Task: estimate the DFT-r2SCAN result for CsRb5BaSi8O20 (Pm).
Answer: volume 16.8 Å^3/atom

Q: What does DFT-r2SCAN give for intermetallic HfNb5Mo6 (P4/mmm)?
A: The ρ(300 K) is 19.0 μΩ-cm.